Q: What does r²SCAN give for Y2Ni3 intermetallic in Cmce?
A: The reflectance (λ = 450 nm) is 55 %, the reflectance (λ = 550 nm) is 61 %, the reflectance (λ = 633 nm) is 61 % and the reflectance (λ = 650 nm) is 61 %.

Q: What does r²SCAN give for the terbium copper tin sulfide TbCuSnS3 in P2_1/m?
A: The nearest-neighbour Cu–S distance is 2.33 Å, the nearest-neighbour Sn–S distance is 2.67 Å and the nearest-neighbour Tb–S distance is 2.75 Å.

Q: What does r²SCAN give for K3Ge(OH)S3·H2O in P-1?
A: The computed lowest direct bandgap is 3.72 eV.
As measured, K3Ge(OH)S3·H2O (P-1) has a band gap of 3.7 eV (triclinic).

Task: estimate the r²SCAN result for the barium copper hydride BaCu2H4 in Cc.
Answer: mean Bader charge on barium atoms 1.40 e, mean Bader charge on copper atoms 0.24 e and mean Bader charge on hydrogen atoms -0.47 e

Task: estimate the r2SCAN+U result for the strontium thulium tungsten oxide Sr2TmWO6 in C2/m.
Answer: total magnetic moment without the 4f contribution 0.00 μB per formula unit

Q: What does HSE06 give for AgCuPO4 in P21/c?
A: The computed lowest direct bandgap is 3.01 eV.

Q: What does r2SCAN+rVV10 give for the ruthenium bismuth iodide RuBi4I2 in I4/m?
A: The single-crystal elastic constant C11 is 23.5 GPa, the single-crystal elastic constant C12 is 15.8 GPa, the single-crystal elastic constant C13 is 6.1 GPa, the single-crystal elastic constant C33 is 74.3 GPa, the single-crystal elastic constant C44 is 5.2 GPa and the single-crystal elastic constant C66 is 19.9 GPa.

Q: What does r2SCAN+rVV10 give for the zirconium telluride Zr3Te4 in C2/m?
A: The product of resistivity and electron mean free path along the least favourable axis is 80.5 ×10⁻¹⁶ Ω m².

Q: What does r²SCAN give for ZnSn2 intermetallic in Fm-3m?
A: The imaginary part of the dielectric constant due to interband transitions at 3 eV is 6.4 and the imaginary part of the dielectric constant due to interband transitions at 5 eV is 3.4.

Q: What does HSE06 give for AgF8H2Sn in P-1?
A: The computed lowest direct bandgap is 3.23 eV and the bandgap calculated with spin–orbit coupling (SOC) is 3.16 eV.

Task: estimate the r²SCAN result for the scandium vanadium ruthenium boride ScV2Ru5B2 in Cmmm.
Answer: plasma frequency 2.68 eV, √⟨v_F²⟩ 2.61 ×10⁵ m/s, bulk resistivity × electron mean free path 19.3 ×10⁻¹⁶ Ω m², minimum plasma frequency 1.89 eV, maximum plasma frequency 3.75 eV and ρλ along the most favorable axis 10.0 ×10⁻¹⁶ Ω m²

Task: estimate the r²SCAN result for AgHf4N3 in R-3m (remark: metallic, and in good metals electrons carry most of the heat).
Answer: B/G ratio 1.83, vl 5.14 km/s, shear wave velocity 2.89 km/s, vm 3.22 km/s, Debye temperature 399 K and minimum lattice thermal conductivity κ_min 1.1 W m⁻¹ K⁻¹

Task: estimate the r²SCAN result for the scandium silicide Sc5Si6 in Cmmm.
Answer: imaginary part of the dielectric constant due to interband transitions at 0.5 eV 48, imaginary part of the dielectric constant due to interband transitions at 0.75 eV 36, imaginary part of the dielectric constant due to interband transitions at 1 eV 24, imaginary part of the dielectric constant due to interband transitions at 1.25 eV 21, imaginary part of the dielectric constant due to interband transitions at 1.5 eV 20 and imaginary part of the dielectric constant due to interband transitions at 2 eV 20

Q: What does r²SCAN give for LaMg6Ag4 in P-6m2?
A: The G is 20.3 GPa, the elastic modulus (E) is 54.5 GPa, the Poisson's ratio (μ) is 0.34, the density is 5.00 g/cm3, the bulk modulus is 56.4 GPa and the A^U is 0.54.

Task: estimate the r²SCAN result for HfCuSn2 intermetallic in P4/nmm.
Answer: mean Bader basin volume V_Bader of Hf 16.1 Å³, mean Bader basin volume V_Bader of Cu 14.7 Å³ and mean Bader basin volume V_Bader of Sn 24.1 Å³

Q: What does r²SCAN give for CaMg2Rh intermetallic in Pnma?
A: The reflectance (λ = 450 nm) is 56 %, the reflectance (λ = 550 nm) is 59 %, the reflectance (λ = 633 nm) is 59 % and the reflectance (λ = 650 nm) is 60 %.

Q: What does r2SCAN with spin–orbit coupling give for the thallium lead indium bromide TlPbInBr6 in P-31c?
A: The r²SCAN energy gap with spin-orbit interaction is 2.53 eV.

Task: estimate the r²SCAN result for Ni6CuZn in P-6m2.
Answer: reflectance (λ = 450 nm) 57 %, reflectance (λ = 550 nm) 66 %, reflectance (λ = 633 nm) 67 % and reflectance (λ = 650 nm) 67 %

Task: estimate the r²SCAN result for Gd2SiO5 in C2/c.
Answer: K0 86 GPa

Task: estimate the r²SCAN result for the magnesium palladium arsenide Mg4Pd3As in R-3m.
Answer: ε1 at 633 nm -10 and imaginary part of the dielectric function at 633 nm 19

Task: estimate the r²SCAN result for WNiPt2 in I4/mmm.
Answer: DOS at EF with SOC 0.56 per eV per atom and E_coh with spin-orbit coupling 5.85 eV atom⁻¹

Q: What does r²SCAN give for the vanadium nickel phosphide VNiP in Pnma?
A: The N_3d(EF) of V in states/(eV·V atom) is 0.96, the N_3d(EF) of Ni in states/(eV·Ni atom) is 0.37 and the N_3p(EF) of P in states/(eV·P atom) is 0.099.

Q: What does r²SCAN give for PdAg5 in Cmmm (remark: metallic, and in good metals electrons carry most of the heat)?
A: The B/G ratio is 3.34, the vl is 3.88 km/s, the shear wave velocity is 1.79 km/s, the vm is 2.02 km/s, the Debye temperature is 235 K and the minimum lattice thermal conductivity κ_min is 0.63 W m⁻¹ K⁻¹.

Q: What does r2SCAN+U give for Mn2Fe3Cr(PO4)6 in P1?
A: The K0 is 133 GPa.